Computed values

At the DFT-r2SCAN level, ZrTeS4 [P2/m, #10] (applied [100]–[010] shear of +5.4%) shows a calculated smallest direct gap of 1.281 eV.